With rSCAN, we obtain for WSi3C4 (space group Amm2) (-4.5% biaxial strain in (001), no Poisson relaxation) a density of electronic states g(E) within roughly 0.2 eV on either side of the Fermi level of 0.207 states/eV per atom.
With LAK, we obtain for SrNiCu2 (space group R3m) a density of electronic states g(E) within roughly 0.2 eV on either side of the Fermi level of 0.449 states/eV per atom and a ⟨vF⟩ of 5.517 10⁵ m/s.
With r²SCAN, we obtain for D019 MoIr3 (+2.4% biaxial strain in (11-20), no Poisson relaxation) a density of electronic states g(E) within roughly 0.2 eV on either side of the Fermi level of 0.623 states/eV per atom, a strain-induced change in total energy of 42.61 meV/atom and an average in-plane stress (σxx + σyy)/2 (tensile > 0) of 18.58 GPa.
Calculations on copper selenophosphate (space group P-43m) with r²SCAN yield a density of electronic states g(E) within roughly 0.2 eV on either side of the Fermi level of 0.323 states/eV per atom.
With PBEsol, we obtain for PdAuZn (space group I4mm) a density of electronic states g(E) within roughly 0.2 eV on either side of the Fermi level of 0.287 states/eV per atom, a ⟨vF⟩ of 9.093 10⁵ m/s, a Voigt–Reuss–Hill shear modulus of 32.99 GPa, a VRH-averaged elastic modulus E of 92.80 GPa, an elastic stiffness coefficient c11 of 202.3 GPa and an elastic stiffness coefficient c12 of 137.1 GPa.
With r2SCAN+D4, we obtain for BaLaZn4 (space group P6/mmm) a density of electronic states g(E) within roughly 0.2 eV on either side of the Fermi level of 0.846 states/eV per atom.
Calculations on PdNiGe (space group P4/nmm) ((110) biaxial strain, ε = +1.5%) with r2SCAN+rVV10 yield a density of electronic states g(E) within roughly 0.2 eV on either side of the Fermi level of 0.175 states/eV per atom.
With HSE06, we obtain for dihafnium sulfide (space group P6_3/mmc) (remark: doubtful) a density of electronic states g(E) within roughly 0.2 eV on either side of the Fermi level of 0.262 states/eV per atom.
Calculations on ZnPd3 (space group I4/mmm) with r²SCAN yield a density of electronic states g(E) within roughly 0.2 eV on either side of the Fermi level of 0.721 states/eV per atom and a ⟨vF⟩ of 3.007 10⁵ m/s.
Calculations on TiZr3 (space group Pmm2) with r²SCAN yield a density of electronic states g(E) within roughly 0.2 eV on either side of the Fermi level of 0.956 states/eV per atom, a direction-averaged Drude plasma frequency of 3.680 eV and a ρ × λ (directional average) of 15.04 10⁻¹⁶ Ω m².
Calculations on ZrHfNbN3 (space group P3m1) with HSE03 yield a density of electronic states g(E) within roughly 0.2 eV on either side of the Fermi level of 0.289 states/eV per atom.
Calculations on MoPdNi2Ge2 (space group P4mm) with rev-vdW-DF2 yield a density of electronic states g(E) within roughly 0.2 eV on either side of the Fermi level of 0.841 states/eV per atom.
With r²SCAN, we obtain for CdSnAsSb (space group R3m) (+4.5% uniaxial strain along [0001]) a density of electronic states g(E) within roughly 0.2 eV on either side of the Fermi level of 0.048 states/eV per atom, a strain-induced change in total energy of 12.06 meV/atom and a σ_uniaxial (tensile > 0) of 2.533 GPa.
Calculations on Pb2AsI (space group R-3m) with r²SCAN yield a density of electronic states g(E) within roughly 0.2 eV on either side of the Fermi level of 0.033 states/eV per atom.
With PBEsol+SOC, we obtain for TiNb2V (space group F-43m) a density of electronic states g(E) within roughly 0.2 eV on either side of the Fermi level of 1.963 states/eV per atom.
With WC, we obtain for Mg2Pd2Al (space group Immm) a density of electronic states g(E) within roughly 0.2 eV on either side of the Fermi level of 0.377 states/eV per atom.
With MS2, we obtain for TiCo2Si (space group Fm-3m) a density of electronic states g(E) within roughly 0.2 eV on either side of the Fermi level of 0.222 states/eV per atom, a ⟨vF⟩ of 4.205 10⁵ m/s, a spin polarisation near the Fermi level of 100 % and a highest spin magnetic moment among all atomic sites of 1.104 μ_B.
Calculations on Pd2Al (space group Cmc2_1) with LAK yield a density of electronic states g(E) within roughly 0.2 eV on either side of the Fermi level of 0.290 states/eV per atom.
Calculations on FeCo2AlC (space group P4/mmm) with revTPSS yield a density of electronic states g(E) within roughly 0.2 eV on either side of the Fermi level of 0.516 states/eV per atom, a spin polarisation near the Fermi level of -0.91 % and a highest spin magnetic moment among all atomic sites of 0.522 μ_B.
Calculations on NbZnI4 (space group C2/m) (keeping the NbCdI4 lattice) with r2SCAN+rVV10 yield a density of electronic states g(E) within roughly 0.2 eV on either side of the Fermi level of 0.746 states/eV per atom.
With PBEsol, we obtain for Si5C (space group I-4m2) (at a pressure of 5 GPa) a density of electronic states g(E) within roughly 0.2 eV on either side of the Fermi level of 0.074 states/eV per atom.
Calculations on ordered ZrAgGa0.5Al0.5 (space group P-6m2) with PBEsol+SOC yield a density of electronic states g(E) within roughly 0.2 eV on either side of the Fermi level of 0.842 states/eV per atom.
With HSE06, we obtain for Pt2CuZn (space group P4/mmm) a density of electronic states g(E) within roughly 0.2 eV on either side of the Fermi level of 0.259 states/eV per atom, a ⟨vF⟩ of 10.03 10⁵ m/s, a Voigt–Reuss–Hill shear modulus of 65.91 GPa, a VRH-averaged elastic modulus E of 177.4 GPa, an elastic stiffness coefficient c11 of 265.5 GPa and an elastic stiffness coefficient c12 of 160.8 GPa.
With LDA, we obtain for Sr2PtZn (space group P4/mmm) a density of electronic states g(E) within roughly 0.2 eV on either side of the Fermi level of 0.567 states/eV per atom and a total energy with respect to the R3m structure of 143.6 meV/atom.